Simulation summary

Q: What does DFT-PBEsol give for ordered Hf1.5Zr0.5Sn (P-4m2, #115)?
A: The formation energy is -0.38 eV/atom.

Task: estimate the r2SCAN+D3(BJ)-ATM result for CdBi2HfO6 (R3, #146).
Answer: formation energy -2.02 eV/atom

Q: What does optB88-vdW give for BiSbS2F2 (Pmn21, #31)?
A: The formation energy is -1.50 eV/atom.

Q: What does DFT-r2SCAN give for Ag3AlIn2Te6 (C2, #5)?
A: The formation energy is -0.38 eV/atom.

Task: estimate the r2SCAN+D3(BJ) result for Rb3WO3F3 (R3).
Answer: formation energy -2.77 eV/atom

Q: What does DFT-PBEsol give for Mn2GeTe4 (I-42m, #121)?
A: The formation energy is 0.03 eV/atom.

Q: What does RPA@PBEsol give for Mn5Ga (Cmmm, #65) (remark: doubtful: it includes the strain energy of another functional's geometry)?
A: The formation energy is -0.06 eV/atom.

Q: What does DFT-PBEsol give for Ta5Si (R-3m)?
A: The formation energy is -0.08 eV/atom.
When Ta5Si (phase not stated) is measured, the formation enthalpy is -135 kJ/mol (298 K).